Formula & System & Theory & Remark & Shortest interatomic distance from K [Å] \\
\hline
an extra K atom in amorphous MgAl2O4 & charge +1, mean over cells' lowest sites & r2SCAN & this method missed its lab check; a learned potential made the glass & 2.59 \\